Task: estimate the r2SCAN+rVV10 shifted to the HSE06 gap result for Cs2CoPd2Se4 (Fmmm).
Answer: RI at 589 nm (along a) 3.47, refractive index along the b axis at 589 nm 3.25 and refractive index for 589 nm light polarised parallel to the c-axis 2.85

Task: estimate the r2SCAN+rVV10 shifted to the HSE06 gap result for RbPb2BiCl8 (P2/m, No. 10).
Answer: principal refractive index at 589 nm (axis inclined 30° to c) 1.99, refractive index along the b axis at 589 nm 2.04 and principal refractive index at 589 nm (31° from a) 2.07

Task: estimate the r2SCAN+rVV10 shifted to the HSE06 gap result for SeF (P1, No. 1).
Answer: principal refractive index at 589 nm (axis inclined 19° to c) 2.11, refractive index n at 27° from [010] (λ = 589 nm) 2.24 and 589 nm index of refraction with vibration direction approximately normal to (100) 2.88

Q: What does r2SCAN shifted to the HSE06 gap give for Ca2ZrSnO6 (R3, No. 146)?
A: The refractive index at 589 nm (E ⊥ c) is 1.96 and the refractive index for 589 nm light polarised parallel to the c-axis is 1.93.

Task: estimate the r2SCAN shifted to the HSE06 gap result for SrCuHg2F8 (P-1, No. 2).
Answer: refractive index n at 38° from [010] (λ = 589 nm) 1.61, principal refractive index at 589 nm (axis inclined 36° to c) 1.64 and principal refractive index at 589 nm (30° from a) 1.65

Task: estimate the r2SCAN+rVV10 shifted to the HSE06 gap result for Na3LaCe2S6 (C2/m, No. 12).
Answer: refractive index at 589 nm normal to the ab plane 2.06, refractive index along the b axis at 589 nm 2.19 and RI at 589 nm (along a) 2.19

Q: What does r2SCAN shifted to the HSE06 gap give for Cr3RhS6 (R-3, No. 148)?
A: The refractive index at 589 nm (E ⊥ c) is 3.62 and the refractive index for 589 nm light polarised parallel to the c-axis is 3.63.

Task: estimate the r2SCAN shifted to the HSE06 gap result for IrSbP (P21/c, No. 14).
Answer: principal refractive index at 589 nm (axis inclined 19° to c) 4.67, principal refractive index at 589 nm (41° from a) 5.22 and refractive index along the b axis at 589 nm 5.40

Q: What does r2SCAN+rVV10 shifted to the HSE06 gap give for Cu2MoTe4 (I-42m, No. 121)?
A: The refractive index at 589 nm (E ⊥ c) is 4.12 and the refractive index for 589 nm light polarised parallel to the c-axis is 4.00.

Task: estimate the r2SCAN+rVV10 shifted to the HSE06 gap result for YAuTe2 (Cm, No. 8).
Answer: principal refractive index at 589 nm (44° from a) 4.12, principal refractive index at 589 nm (axis inclined 28° to c) 4.28 and refractive index along the b axis at 589 nm 4.68

Q: What does r2SCAN+rVV10 shifted to the HSE06 gap give for CsK2SrCl5 (Immm, No. 71)?
A: The RI at 589 nm (along a) is 1.58, the refractive index along the b axis at 589 nm is 1.57 and the refractive index for 589 nm light polarised parallel to the c-axis is 1.58.

Q: What does r2SCAN+rVV10 shifted to the HSE06 gap give for BiAlTeCl4 (I-4, No. 82)?
A: The refractive index at 589 nm (E ⊥ c) is 2.32 and the refractive index for 589 nm light polarised parallel to the c-axis is 2.35.

Q: What does r2SCAN+rVV10 shifted to the HSE06 gap give for Ba2SeF2 (Fddd, No. 70)?
A: The RI at 589 nm (along a) is 1.99, the refractive index along the b axis at 589 nm is 2.00 and the refractive index for 589 nm light polarised parallel to the c-axis is 1.97.

Task: estimate the r2SCAN+rVV10 shifted to the HSE06 gap result for Cs2RbInP2 (Ibam, No. 72).
Answer: RI at 589 nm (along a) 3.00, refractive index along the b axis at 589 nm 2.88 and refractive index for 589 nm light polarised parallel to the c-axis 3.12

Q: What does r2SCAN+rVV10 shifted to the HSE06 gap give for RbPdScCl6 (P312, No. 149)?
A: The refractive index at 589 nm (E ⊥ c) is 1.85 and the refractive index for 589 nm light polarised parallel to the c-axis is 1.79.

Q: What does r2SCAN shifted to the HSE06 gap give for Li2GeO3 (lithium metagermanate) (Cmc21, No. 36)?
A: The RI at 589 nm (along a) is 1.71, the refractive index along the b axis at 589 nm is 1.68 and the refractive index for 589 nm light polarised parallel to the c-axis is 1.69.
In experiments on Li2GeO3 (Cmc21), the refractive index is 1.73 (orthorhombic, at 589 nm) and the refractive index is 1.7 (at 589 nm).